First-principles data

the surface reaction chain-C6(ads) → CCCCC(ads) + C(ads) on the Si-terminated (10-12) surface of TaSi2 (chain-C6: a chain of bare carbon atoms) was studied in harmonic transition-state theory on r2SCAN+rVV10//rev-vdW-DF2 (remark: the same calculation in rev-vdW-DF2 missed its lab check on barriers; the surface itself rearranges), where its log10(kf/s⁻¹) at 200 °C equals -7.2, its log10(kf/s⁻¹) at 300 °C equals -3.6, its log10(kf/s⁻¹) at 400 °C equals -1.1 and its log10 of the reverse rate constant in s⁻¹ at 300 °C, per site at unit coverages equals 3.6.

Within harmonic transition-state theory on r2SCAN+rVV10//rev-vdW-DF2, the reaction cod* → cyclo[CH2CH2CHCHCH2CHCHCH]* + H* on Si-terminated PtSi(011) (axes b < a < c) (cod: 1,5-cyclooctadiene) (remark: the same calculation in rev-vdW-DF2 missed its lab check on barriers) is found to have a log10(kf/s⁻¹) at 200 °C of 2.0, a log10(kf/s⁻¹) at 300 °C of 3.8, a log10(kf/s⁻¹) at 400 °C of 5.1 and a log10 of the reactive sticking probability at 300 °C of 0.0.

Mo(NH2)Br* decomposition to Mo(NH)Br* + H* over Mo/N-terminated β-Mo2N(001) was studied in harmonic transition-state theory on rev-vdW-DF2 (remark: this method missed its lab check on barriers; the program warned about an electronic state), where its log10(kf/s⁻¹) at 200 °C equals 2.9, its log10(kf/s⁻¹) at 300 °C equals 4.8 and its log10(kf/s⁻¹) at 400 °C equals 6.1.

HCHO* → HCO* + H* on Ir(111) at a MeCp precoverage of 1.9 nm⁻² (in-plane cell area 1.61 nm²) was studied in harmonic transition-state theory on RPBE//rev-vdW-DF2 (remark: the saddle is mainly another motion than the bond's breaking), where its log10(kf/s⁻¹) at 200 °C equals 11.6, its log10(kf/s⁻¹) at 300 °C equals 11.8, its log10(kf/s⁻¹) at 400 °C equals 11.9 and its log10 of the reverse rate constant in s⁻¹ at 300 °C, per site at unit coverages equals 5.7.

Within harmonic transition-state theory on optB88-vdW//rev-vdW-DF2, SiH2OC(CH3)(CHC(CH3)(O))* → SiHOC(CH3)(CHC(CH3)(O))* + H* on Ni(111) (remark: the same calculation in rev-vdW-DF2 missed its lab check on barriers) is found to have a log10(kf/s⁻¹) at 200 °C of 13.0, a log10(kf/s⁻¹) at 300 °C of 13.1, a log10(kf/s⁻¹) at 400 °C of 13.1 and a log10 of the reverse rate constant in s⁻¹ at 300 °C, per site at unit coverages of 9.6.

Al(N(CH3)2)Cl* decomposition to AlCl* and N(CH3)2* on the Al termination of Al3Ta(110) was studied in harmonic transition-state theory on rev-vdW-DF2 (remark: this method missed its lab check on barriers), where its log10(kf/s⁻¹) at 200 °C equals 1.6, its log10(kf/s⁻¹) at 300 °C equals 3.7, its log10(kf/s⁻¹) at 400 °C equals 5.1 and its log10 of the reverse rate constant in s⁻¹ at 300 °C, per site at unit coverages equals 9.2.

Within harmonic transition-state theory on r2SCAN+rVV10//rev-vdW-DF2, the reaction Rh(CH3C(O)CHC(CH2)O)(acac)2* → Rh(acac)2* + CH3C(O)CHC(CH2)O* on Rh(111) (acac: acetylacetonate) (remark: the same calculation in rev-vdW-DF2 missed its lab check on barriers; the slab's lower magnetic state isn't used) is found to have a log10(kf/s⁻¹) at 200 °C of 3.1, a log10(kf/s⁻¹) at 300 °C of 5.1, a log10(kf/s⁻¹) at 400 °C of 6.5 and a log10 of the reverse rate constant in s⁻¹ at 300 °C, per site at unit coverages of 0.7.

the Al(C2H5)2Br* → Al(C2H5)2* + Br* step on the Al-terminated γ-TiAl(110) slab was studied in harmonic transition-state theory on r2SCAN+rVV10//rev-vdW-DF2 (remark: the same calculation in rev-vdW-DF2 missed its lab check on barriers; the slab's lower magnetic state isn't used; a reactant or product has no intact minimum; further bonds break past the saddle), where its log10(kf/s⁻¹) at 200 °C equals 11.0, its log10(kf/s⁻¹) at 300 °C equals 11.3, its log10(kf/s⁻¹) at 400 °C equals 11.5 and its log10 of the reactive sticking probability at 300 °C equals 0.0.

the reaction (Cp)* → cyclo[CCHCHCHCH]* + H* on Si-terminated MnP-type RhSi(011) (axes b < a < c) was studied in harmonic transition-state theory on RPBE//rev-vdW-DF2 (remark: the barrier may be too low, as DFT didn't follow the whole path), where its log10(kf/s⁻¹) at 200 °C equals -0.6, its log10(kf/s⁻¹) at 300 °C equals 1.7, its log10(kf/s⁻¹) at 400 °C equals 3.4 and its log10 of the reverse rate constant in s⁻¹ at 300 °C, per site at unit coverages equals 4.7.

*SiH2Cl → *SiHCl + *H on CoSi2(111) (Si-terminated) was studied in harmonic transition-state theory on r2SCAN+rVV10//rev-vdW-DF2 (remark: the same calculation in rev-vdW-DF2 missed its lab check on barriers), where its log10(kf/s⁻¹) at 200 °C equals 12.4, its log10(kf/s⁻¹) at 300 °C equals 12.4, its log10(kf/s⁻¹) at 400 °C equals 12.5 and its log10 of the reverse rate constant in s⁻¹ at 300 °C, per site at unit coverages equals 7.7.

Within harmonic transition-state theory on rev-vdW-DF2, CHNH2(ads) → NH2(ads) + CH(ads) on Ru(0001) (remark: this method missed its lab check on barriers) is found to have a log10(kf/s⁻¹) at 200 °C of 5.3, a log10(kf/s⁻¹) at 300 °C of 6.8, a log10(kf/s⁻¹) at 400 °C of 7.9 and a log10 of the reverse rate constant in s⁻¹ at 300 °C, per site at unit coverages of -0.8.

Within harmonic transition-state theory on rev-vdW-DF2, the reaction TiF* + H* → Ti* + HF* on Si-terminated C49-TiSi2(021) (axes a < c < b) (remark: this method missed its lab check on barriers; only an estimate, as no saddle converged) is found to have a base-10 logarithm of the per-site forward rate constant in s⁻¹ at 200 °C and unit coverages of -17.2, a base-10 logarithm of the per-site forward rate constant in s⁻¹ at 300 °C and unit coverages of -12.0, a base-10 logarithm of the per-site forward rate constant in s⁻¹ at 400 °C and unit coverages of -8.3 and a log10 of the reverse rate constant in s⁻¹ at 300 °C, per site at unit coverages of 8.5.

Within harmonic transition-state theory on optB88-vdW//rev-vdW-DF2, *SiHI → *SiI + *H on Mo5Si3(110) (Si-terminated) (remark: the same calculation in rev-vdW-DF2 missed its lab check on barriers) is found to have a log10(kf/s⁻¹) at 200 °C of 6.3, a log10(kf/s⁻¹) at 300 °C of 7.4, a log10(kf/s⁻¹) at 400 °C of 8.2 and a log10 of the reverse rate constant in s⁻¹ at 300 °C, per site at unit coverages of 5.7.

the surface reaction CH3CCH_ads → CH2CCH_ads + H_ads on TiN(100), N/Ti termination was studied in harmonic transition-state theory on optB88-vdW//rev-vdW-DF2 (remark: the same calculation in rev-vdW-DF2 missed its lab check on barriers), where its log10(kf/s⁻¹) at 200 °C equals 3.9, its log10(kf/s⁻¹) at 300 °C equals 5.6, its log10(kf/s⁻¹) at 400 °C equals 6.8, its log10 of the reverse rate constant in s⁻¹ at 300 °C, per site at unit coverages equals 3.4 and its log10 of the reactive sticking probability at 300 °C equals -6.7.

Within harmonic transition-state theory on RPBE//rev-vdW-DF2, the H2O* + I* → HI* + OH* step on the (110) surface of Mo is found to have a base-10 logarithm of the per-site forward rate constant in s⁻¹ at 200 °C and unit coverages of -1.9, a base-10 logarithm of the per-site forward rate constant in s⁻¹ at 300 °C and unit coverages of 0.5, a base-10 logarithm of the per-site forward rate constant in s⁻¹ at 400 °C and unit coverages of 2.2 and a log10 of the reverse rate constant in s⁻¹ at 300 °C, per site at unit coverages of 10.8.

Within harmonic transition-state theory on r2SCAN+rVV10//rev-vdW-DF2, the surface reaction H2O* + I* ⟶ HI* + OH* on the Al/Co-terminated CoAl(110) slab (remark: the same calculation in rev-vdW-DF2 missed its lab check on barriers; the slab's lower magnetic state isn't used) is found to have a base-10 logarithm of the per-site forward rate constant in s⁻¹ at 200 °C and unit coverages of -1.6, a base-10 logarithm of the per-site forward rate constant in s⁻¹ at 300 °C and unit coverages of 0.7, a base-10 logarithm of the per-site forward rate constant in s⁻¹ at 400 °C and unit coverages of 2.3 and a log10 of the reverse rate constant in s⁻¹ at 300 °C, per site at unit coverages of 9.5.